Computed values

1. second intermediate minimum on the reaction path for Si–N bond rupture by H2O with HF assistance in the water-solvated SiN_x model cluster Si(NHSiH₃)₂F-NHSiH₃, 3 further explicit waters, etchant at 1 mol/L, associative path; at this point: adduct: ωB97M-V/SMD//B3LYP-D4 bond order (Wiberg) of the Si–N linkage to the departing fragment 0.76, IAO charge on the central Si atom 1.79 e, leaving-nitrogen IAO charge -1.18 e, Si–O Wiberg index for the newly created bond 0.72
2. second Si–N cleavage intermediate of Si(NH₂)₃-NH₂ (SiN_x cluster model) in water with HF₂⁻ as the attacking species, 3 further explicit waters, etchant at 1 mol/L, associative path; at this point: adduct: ωB97M-V/SMD//B3LYP-D4 bond order (Wiberg) of the Si–N linkage to the departing fragment 0.41, IAO charge on the central Si atom 1.77 e, leaving-nitrogen IAO charge -0.78 e, Si–F Wiberg index for the newly created bond 0.48
3. TS2 of the aqueous Si(NHSiH₃)₂(NH₂)-NH₂ + H2O reaction assisted by H₃PO₄ (Si–N cleavage, cluster model of SiN_x), 3 further explicit waters, etchant at 1 mol/L, associative path; at this point: 2 H transfers: ωB97M-V/SMD//B3LYP-D4 bond order (Wiberg) of the Si–N linkage to the departing fragment 0.75, IAO charge on the central Si atom 1.71 e, leaving-nitrogen IAO charge -0.98 e
4. first transition state in the aqueous cleavage of the Si-N bond of Si(NH2)2F-NHSiH3 (a cluster model of silicon nitride) by OH⁻ with N(CH3)4⁺, 3 further explicit waters, etchant at 1 mol/L, its parts already together, associative path; at this point: Si-O forms and H transfer: ωB97M-V/SMD//B3LYP-D4 bond order (Wiberg) of the Si–N linkage to the departing fragment 0.75, IAO charge on the central Si atom 1.83 e, leaving-nitrogen IAO charge -1.19 e, forming-bond Si–O Wiberg index 0.11
5. second transition state in the aqueous cleavage of the Si-N bond of Si(NH2)2-NH in the ring Si(NH2)2NH(SiH2NH)2 (a cluster model of silicon nitride) by HF2⁻, 3 further explicit waters, etchant at 1 mol/L, associative path; at this point: H transfer: ωB97M-V/SMD//B3LYP-D4 bond order (Wiberg) of the Si–N linkage to the departing fragment 0.50, IAO charge on the central Si atom 1.76 e, leaving-nitrogen IAO charge -1.05 e
6. fourth intermediate in the aqueous cleavage of the Si-N bond of Si(NH2)2F-NHSiH3 (a cluster model of silicon nitride) by water, 6 further explicit waters, in pure water, associative path; at this point: adduct: ωB97M-V/SMD//B3LYP-D4 bond order (Wiberg) of the Si–N linkage to the departing fragment 0.44, IAO charge on the central Si atom 1.81 e, leaving-nitrogen IAO charge -0.94 e, Si–O Wiberg index for the newly created bond 0.76
7. third intermediate in the aqueous cleavage of the Si-N bond of SiF2-NH in the ring SiF2NH(SiH2NH)2 (a cluster model of silicon nitride) by F⁻, 3 further explicit waters, etchant at 1 mol/L, associative path; at this point: adduct: ωB97M-V/SMD//B3LYP-D4 bond order (Wiberg) of the Si–N linkage to the departing fragment 0.38, IAO charge on the central Si atom 1.88 e, leaving-nitrogen IAO charge -0.94 e, Si–O Wiberg index for the newly created bond 0.59
8. first intermediate formed when water, aided by H₃PO₄, cleaves the Si-N bond of the silicon nitride model cluster Si(NH₂)₃-NHSiH₃ in aqueous solution, 3 further explicit waters, etchant at 1 mol/L, associative path; at this point: adduct: ωB97M-V/SMD//B3LYP-D4 bond order (Wiberg) of the Si–N linkage to the departing fragment 0.69, IAO charge on the central Si atom 1.71 e, leaving-nitrogen IAO charge -1.16 e, Si–O Wiberg index for the newly created bond 0.42
9. first transition state in the aqueous cleavage of the Si-N bond of Si(OH)3-NHSiH3 (a cluster model of silicon nitride) by H3PO4 with H3O⁺, 3 further explicit waters, etchant at 1 mol/L, its parts already together, associative path; at this point: Si-O forms: ωB97M-V/SMD//B3LYP-D4 bond order (Wiberg) of the Si–N linkage to the departing fragment 0.54, IAO charge on the central Si atom 1.90 e, leaving-nitrogen IAO charge -0.94 e, forming-bond Si–O Wiberg index 0.09
10. silicon nitride cluster model Si(NH₂)₃-NH₂ in the second intermediate state of its Si–N bond-breaking reaction with H₃PO₄ in water, 3 further explicit waters, etchant at 1 mol/L, associative path; at this point: adduct: ωB97M-V/SMD//B3LYP-D4 bond order (Wiberg) of the Si–N linkage to the departing fragment 0.46, IAO charge on the central Si atom 1.74 e, leaving-nitrogen IAO charge -0.77 e, Si–O Wiberg index for the newly created bond 0.63
11. the fourth intermediate in the aqueous cleavage of the Si-N bond of SiH2(NH2)-NHSiH3 (a cluster model of hydrogen-rich nitride or polysilazane) by water (helped by H3PO4), 3 further explicit waters, etchant at 1 mol/L, associative path; at this point: adduct: ωB97M-V/SMD//B3LYP-D4 bond order (Wiberg) of the Si–N linkage to the departing fragment 0.44, IAO charge on the central Si atom 1.24 e, leaving-nitrogen IAO charge -0.93 e
12. the fourth intermediate in the aqueous cleavage of the Si-N bond of Si(NH2)2(OH)-NHSiH3 (a cluster model of silicon nitride) by HF with H3O⁺, 3 further explicit waters, etchant at 1 mol/L, its parts already together, associative path; at this point: adduct: ωB97M-V/SMD//B3LYP-D4 bond order (Wiberg) of the Si–N linkage to the departing fragment 0.46, IAO charge on the central Si atom 1.82 e, leaving-nitrogen IAO charge -0.93 e, Si–F Wiberg index for the newly created bond 0.50